{"formula": "Hf–N bond scission by HCl(aq) in the HfF3-NHHf(OH)3 cluster model of an oxidized Hf nitride surface", "case": "via initial addition of the incoming ligand to the metal, 1 M etchant as a preformed complex, 3 added explicit waters", "xc": "ωB97M-V/C-PCM//B3LYP-D4", "remark": "this method missed its lab check; the change with temperature is unreliable; the metal has fewer neighbors than in many solids, so may react far more easily than its film; the metal may hold too few waters; ωB97M-V's barriers on metals are below measured ones; forms with a further bridge, which can be much lower, were left out", "log10 of the Eyring rate per bond in s⁻¹ (80 °C, 1 mol/L of preassociated etchant)": 1.6}
{"formula": "HZO", "sg": "Pc", "case": "carbon-on-oxygen substitution neighboring a titanium-on-hafnium substitution, polar orthorhombic phase, Hf and Zr in alternate (001) planes, charge +1, spin 1/2, on the O site with 2 Hf and 1 Zr at a mean 2.11 Å, about C1 symmetry, nucleus: O with 2 Hf at 2.12 to 2.24 Å and 2 Zr at 2.15 to 2.24 Å, 4.75 Å from the atom with the most spin", "xc": "HSE06", "remark": "this charge is never the stable one", "principal ¹⁷O hyperfine value (smallest in size) [MHz]": -6.23, "principal ¹⁷O hyperfine value (middle in size) [MHz]": -6.26, "principal ¹⁷O hyperfine value (largest in size) [MHz]": -10.3, "core-polarization part of the isotropic ¹⁷O hyperfine coupling [MHz]": 0.95}
{"formula": "the gas-phase abstraction Ni(dmap)2 + OH → Ni(CH3N(CH2)CH2CH(CH3)O)(dmap) + H2O", "case": "dmap: 1-dimethylamino-2-propoxide", "xc": "r2SCAN-D4//ωB97X-D3(BJ) (ωB97X-V for some structures)", "remark": "the same calculation in ωB97M-V missed its lab check on transition metals' reaction enthalpies; spin-contaminated", "reaction enthalpy at 298 K [kJ/mol]": -145.0}
{"formula": "a-InGaZnO (In:Ga:Zn = 1:3:6)", "case": "Ga atom (bonded to 4 O; 1.83 Å from the defect) at an O vacancy (charge +2; the missing O was bonded to 2 Ga and 1 Zn; nearest metals Ga at 1.8 Å, Zn at 1.9 Å, Ga at 2.7 Å, In at 3.1 Å and Zn at 3.1 Å)", "xc": "LAK on r2SCAN geometries", "remark": "such values missed their lab check; a learned potential made the glass; the sign means little, as η is near 1", "quadrupole coupling C_Q of ⁷¹Ga [MHz]": -23.2}
{"formula": "near-interfacial arsenic vacancy in the Al2O3/In0.5Ga0.5As(110) system", "case": "5.0 Å into the In0.5Ga0.5As from interface 1, the upper (110) face of In0.5Ga0.5As against Al2O3, at a site bonded to 2 Ga + 2 In, Fermi level at the VBM of In0.5Ga0.5As, against grey As", "xc": "HSE06", "remark": "one site in one model; includes a wider rearrangement of the stack; not converged with the cell's size; not checked against measurements", "formation energy (charge -2) [eV]": 4.34, "formation energy (charge -3) [eV]": 5.21}
{"formula": "4H-SiC (11-20) surface with the remaining sites H-covered", "case": "reaction H(g) + CH3* → CH4(g) (abstraction by a radical) at a surface Si atom, neighbouring C site occupied by H, cell area 1.07 nm²", "xc": "transition-state theory on HSE06-D3(BJ)//r2SCAN+rVV10 with a CCSD(T) cluster correction", "remark": "r2SCAN+rVV10 missed its lab check on barriers", "log10 of the rate of crossing the barrier in s⁻¹ (from the gas at 1 Torr, per free site, 1100 °C)": 1.2, "log10 of the rate of crossing the barrier in s⁻¹ (from the gas at 1 Torr, per free site, 1350 °C)": 1.8, "log10 of the rate of crossing the barrier in s⁻¹ (from the gas at 1 Torr, per free site, 1600 °C)": 2.3}
{"formula": "Mn4 cluster adsorbed on clean TaC(100)", "case": "putative global minimum, unreacted with the surface", "xc": "r2SCAN+rVV10", "remark": "this method missed its lab check", "binding energy per atom against isolated adatoms (positive if bound) [eV]": 0.77, "energy to detach one atom as an isolated adatom [eV]": 1.30, "binding energy per atom against free atoms (positive if bound) [eV]": 2.95, "energy to split into adsorbed clusters of 2 and 2 atoms [eV]": 1.29}
{"formula": "rutile SnO2", "sg": "P42/mnm", "case": "Ta on Sn's site next to Zn on Sn's site, charge +1, spin 1, about C1 symmetry, nucleus: Sn with 6 O at 2.01 to 2.15 Å, 2.15 Å from the atom with the most spin, mean of 2 alike", "xc": "HSE06", "net spin on the atom (in its Voronoi cell) [electrons]": -0.006, "net s spin on the atom (in its PAW sphere) [electrons]": -0.004, "net p spin on the atom (in its PAW sphere) [electrons]": -0.007, "net d spin on the atom (in its PAW sphere) [electrons]": -0.002, "net f spin on the atom (in its PAW sphere) [electrons]": 0.001}
{"formula": "reaction RuCl4* + Si* → RuCl3* + SiCl* on Ru/Si-terminated CsCl-type RuSi(110) precovered with 14.4 Si per nm²", "case": "lateral cell area: 0.97 nm²", "xc": "RPBE//rev-vdW-DF2", "remark": "the surface itself rearranges; the layer rearranges into a higher form than its reference, and a lower one may exist; an adsorbed state may be short-lived; only an estimate, as no saddle converged", "reverse activation barrier from the separately adsorbed products [eV]": 4.14}
{"formula": "vitreous LaAlO3", "case": "one Kr atom, at one cell's bottleneck, in a ring of 5 Al and 5 O atoms, centred 1.62 Å from the nearest atom of the undisturbed glass, closest contact Kr to O 2.56 Å, at the transition state", "xc": "r2SCAN+rVV10", "remark": "a learned potential made the glass; bonds of the glass change; a lower path may be missing", "harmonic wavenumber of the guest with the glass held still (highest mode) [cm-1]": 220, "harmonic wavenumber of the guest with the glass held still (2nd highest mode) [cm-1]": 210}
{"formula": "[Sn(C3H2O4)(H2O)2] = [Sn(C3H2O4)(OH)]⁻ + H2O + H⁺ in water", "case": "ligand, in any protonation state: malonate", "xc": "PBE0-D3(BJ)/SMD//B3LYP-D4 with 12 explicit outer waters", "remark": "the same calculation in ωB97M-V/SMD missed its lab check; the method's mean absolute error on like measurements is 2.2 log units", "pKa at 25 °C": 4.8}
{"formula": "gas-phase addition Mo((CH3)3CN)2Cl2 + SiH4 → MoH(SiH3NC(CH3)3)((CH3)3CN)Cl2", "xc": "PBE0-D3(BJ)//ωB97X-D3(BJ)", "remark": "not checked against measurements", "reaction enthalpy at 298 K [kJ/mol]": -20.3}
{"formula": "O/Au(111) with 4.6 O atoms nm⁻² adsorbed on the originally clean surface", "case": "reaction O(g) → O(surface), A = 0.87 nm² per surface cell", "xc": "RPBE//r2SCAN+rVV10", "remark": "r2SCAN+rVV10 missed its lab check; a rebuilt layer, which a real surface needn't reach", "mean reaction energy (from zero up to this coverage) [eV]": -2.52}
{"formula": "zinc telluride", "sg": "F-43m", "case": "pure shear stress on the (111) plane in the [-1-12] direction", "xc": "r²SCAN", "volume change (at 1.4% shear strain) [%]": 0.0, "volume change (at 3.5% shear strain) [%]": 0.0, "volume change (at 7% shear strain) [%]": -0.1, "volume change (at 10.5% shear strain) [%]": -0.1, "volume change (at 14% shear strain) [%]": -0.2, "volume change (at 17.5% shear strain) [%]": -0.3}
{"formula": "h-boron nitride", "case": "oxygen-on-nitrogen substitution neighboring a boron vacancy, at the measured lattice, charge 0, spin 1, about C2v symmetry, nucleus: N with 2 B at 1.40 Å, with the most spin, mean of 2 alike", "xc": "r2SCAN on HSE06 geometries", "quadrupole coupling eQVzz/h of ¹⁴N [MHz]": 4.32, "net spin on the atom (in its Voronoi cell) [electrons]": 0.839}
{"formula": "α-cristobalite SiO2(101) with 4.9 single silanols per nm²", "case": "C atom (in C8H19HfN2O2; bonded to 3 H and C; C-C 1.53 Å; one of 2 alike) of the adsorbed product of the step O-Hf(NEtMe)3* + AcOH → O-Hf(NEtMe)2(OAc)* + HNEtMe (earlier: Hf(NEtMe)4 binds at O-H and loses NEtMe as HNEtMe), coverage 0.61 per nm²", "xc": "HSE06 ΔSCF on r2SCAN+rVV10 geometries", "remark": "its lab check passed, but had no case like this; the product may have lower forms", "core-level C 1s binding energy (from the vacuum level of the adsorbate-free surface, calibrated to one measured line) [eV]": 289.69}
{"formula": "clean TiN(100) surface", "case": "ordered monolayer of the thiol C6HF5S (R-SH → RS* + ½ H2, R = pentafluorophenyl), 1-molecule cell, 2.8 molecules/nm²", "xc": "BEEF-vdW on rev-vdW-DF2 geometries", "remark": "this kind of calculation missed its lab check; such changes were mostly too negative", "change in work function on coating [eV]": 2.01}
{"formula": "Si3H8* on CoSi2(111) (Si-terminated) with 9.0 Cl per nm² pre-adsorbed", "case": "lateral cell area: 1.12 nm²", "xc": "rev-vdW-DF2", "remark": "the surface itself rearranges; may include a further rebuilding of the surface", "longest Si-H bond length within the adsorbate [Å]": 1.50, "Si-Si bond length within the adsorbate [Å]": 2.35}
{"formula": "Mg grain boundary diffusion along the Σ9 (221)[1-10] symmetric tilt boundary in fcc Rh", "xc": "RPBE", "remark": "the same calculation in r2SCAN missed its lab check", "energy of the substitutional Mg above the most stable state of Mg there [eV]": 0.00, "energy of the pair of substitutional Mg and a vacancy on Rh sites above the most stable state of Mg there [eV]": 0.43, "energy of the Mg interstitial or interstitialcy above the most stable state of Mg there [eV]": 1.79}
{"formula": "a single Co adatom at an A step (with a square microfacet) of Ir(111)", "xc": "transition-state theory on PBEsol with r2SCAN+rVV10's prefactor", "remark": "the same calculation in r2SCAN+rVV10 missed its lab check on barriers", "rate per path of hopping on the terrace (25 °C) [s⁻¹]": 2.4e+07, "rate per path of hopping on the terrace (100 °C) [s⁻¹]": 2.5e+08, "rate per path of hopping on the terrace (250 °C) [s⁻¹]": 3.4e+09, "rate per path of hopping on the terrace (400 °C) [s⁻¹]": 1.5e+10}
{"formula": "indium zinc oxide (amorphous, 2 In per 1 Zn)", "case": "In atom (bonded to 6 O; 3.60 Å from the defect) at interstitial H (charge -1; as a hydroxyl; nearest metals Zn at 2.3 Å, Zn at 2.4 Å, Zn at 2.7 Å, In at 2.7 Å and In at 3.0 Å)", "xc": "r²SCAN", "remark": "not checked against measurements; a learned potential made the glass; it may ionize in a larger cell; metals trap two of the electrons, and in HSE06 such forms are almost never as stable as charge +1; without the cell's charged background, about 0.2 eV higher per unit of positive charge; with the core hole its sign may differ", "initial-state In 1s binding-energy shift (relative to its element's mean in the defect-free film) [eV]": 0.05, "initial-state In 1s binding-energy shift (relative to the same atom without the defect) [eV]": 0.03}
{"formula": "near-interfacial V_O in a stack of nitrided SiO2 on the polar basal planes of 4H-SiC", "case": "0.4 Å into the amorphous SiO2 from interface 1, the Si face, (0001), of 4H-SiC against nitrided SiO2, total charge 0, reaction: Si-Si + NH3 → Si-NH2 + H-Si", "xc": "HSE06", "remark": "one path at one site in one model; an end point may not be fully relaxed; may include a change elsewhere in the stack; more than one step, with one saddle converged; not checked against measurements", "energy of the transition state relative to the neutral site alone and NH3 in the gas [eV]": 0.89}
{"formula": "wurtzite AlN", "sg": "P63mc", "case": "Ga on Al's site next to interstitial N, charge +1, spin 1, about Cs symmetry, nucleus: N with 1 N at 1.27 Å, 1 Al at 1.90 Å and 1 Ga at 1.96 Å, part of the defect and with the most spin", "xc": "PBEsol on HSE06 geometries", "isotropic ¹⁴N hyperfine coupling a [MHz]": 5.77, "axial ¹⁴N hyperfine coupling b (A∥ = a + 2b) [MHz]": 11.2, "quadrupole coupling eQVzz/h of ¹⁴N [MHz]": -0.79, "net spin on the atom (in its Voronoi cell) [electrons]": 0.790}
{"formula": "ferroelectric Pca2_1 HfO2(001) film sandwiched between Ti-terminated TiN(111) electrodes under short-circuit conditions", "case": "8 cation planes thick, rock-salt TiN strained to fit the film, abrupt single-domain model, polarization counted from cubic fluorite, with 1/2 O added for each outermost cation at its top interface, polarized away from the top interface", "xc": "HSE06 band edges on the r2SCAN+rVV10 line-up", "remark": "this method missed its lab check", "electron barrier (interface that the polarization points away from) [eV]": 1.40, "electron barrier (interface that the polarization points toward) [eV]": 1.75, "hole barrier (interface that the polarization points away from) [eV]": 4.75, "hole barrier (interface that the polarization points toward) [eV]": 4.41}